When a (100) slab of MgBeSn2As4 in I-4, no. 82 (14.4 Å thick layer) is calculated with r2SCAN+D3(BJ), the valence band maximum below the vacuum level is 4.82 eV. We ran r²SCAN on a (010) slab of gallium orthotantalate in Pbcn, no. 60 (5.8 Å thick layer) and found that its electron affinity (EA) is 3.51 eV. We ran r²SCAN on Sr2Cu4GeAs3 in C222, no. 21 and found that its electronic density of states near the Fermi level (within about 0.4 eV) is 0.304 states/eV per atom. When a neutral Sr vacancy (next to 5 Pd and 3 Si) in Sr3Pd3Si in P-1 (28-atom cell, from the pure elements) is calculated with HSE (remark: doubtful: it includes the strain energy of another functional's geometry), the formation energy is 2.08 eV. When a sheet of Cu2MoSe4 in I-42m (1 layer) is calculated with optB86b-vdW (remark: doubtful: it includes the strain energy of another functional's geometry), the ΔHf is -0.20 eV/atom. When a neutral Mg-on-Sr antisite in Sr2MgGa3Sn4 in P-4m2, no. 115 (relative to the pure elements, supercell of 30 atoms) is calculated with HSE (remark: doubtful: it includes the strain energy of another functional's geometry), the formation energy is 2.29 eV. When a (101) slab of lanthanum orthoniobate in I4_1/a, no. 88 (4.9 Å thick layer) is calculated with HSE, the electron affinity (EA) is 1.93 eV. We ran DFT-LDA on a 2D slab of Ca2In2S5 in P-3m1, no. 164 (2 layers thick) and found that its valence band maximum below the vacuum level is 5.67 eV. When LiLaPd in P-62m is calculated with PET-OMAD-S (machine-learned potential), the V/N is 21.5 Å³ per atom. When a (010) slab of LaYFe2CGe2 in Cm, no. 8 (4.0 Å thick layer) is calculated with r²SCAN, the electronic density of states near the Fermi level (within about 0.2 eV) is 0.618 states/eV per atom. When a (010) slab of Zr2Pt2Ga in C2/c, no. 15 (8.4 Å thick layer) is calculated with PET-OMat-S (machine-learned potential), the surface energy σ is 1.54 J/m². When a (101) slab of PuIn in P4/mmm, no. 123 (10.5 Å thick layer) is calculated with DFT-LDA, the magnetic moment per atom is 2.85 Bohr magnetons per atom. We ran r²SCAN on dhcp aluminium and found that its lattice parameter a is 2.818 Å and its lattice parameter c is 9.262 Å. We ran WC on a (010) slab of La5YIn6 in Immm, no. 71 (7.7 Å thick layer) and found that its E_vac − EF is 3.16 eV. When TiPtPdAu in I-4m2 is calculated with r²SCAN, the ΔHf is -0.68 eV/atom. When a (001) slab of CrIr2 in Cmcm, no. 63 (10.6 Å thick layer) is calculated with PET-OMat-S (machine-learned potential), the surface energy σ is 2.44 J/m².